Computed values

crystal & theory & specific interfacial energy [J/m2] \\
\hline
Pb on InGaAs2(110) & DFT-r2SCAN & 0.509 \\
interface between Zr$_5$Si$_3$ and BAs(110) & DFT-r2SCAN & 0.727 \\
interface between Zr$_3$Si$_2$ and Si(001) & DFT-r2SCAN & 0.954 \\
interface between WC and InP(110) & DFT-r2SCAN & 2.41 \\
interface between LaSi$_2$ and BeTe(110) & DFT-r2SCAN & -0.0822 \\
Ti3SiC2 on InAs(001) & DFT-r2SCAN & -0.768 \\
interface between TiN and BP(001) & DFT-r2SCAN & 2.19 \\
interface between MoSi$_2$ and ZnS(001) & DFT-r2SCAN & 2.01 \\
interface between Pt$_2$Ge and Ga$_2$AsSb(110) & DFT-r2SCAN & 0.0823 \\
V3Si on InGaAs2(110) & DFT-r2SCAN & 0.878 \\
Hf on GaP(001) & DFT-r2SCAN & -1.46 \\
interface between YAs and InAs(001) & DFT-r2SCAN & 0.926 \\
interface between W and SiGe(001) & DFT-r2SCAN & 1.76 \\
interface between Gd and Si(001) & DFT-r2SCAN & -2.05 \\
interface between Pd$_2$Si and CdSe(000$\bar{1}$) & DFT-r2SCAN & 1.16 \\
interface between V$_3$Si and InAs(110) & DFT-r2SCAN & 0.881 \\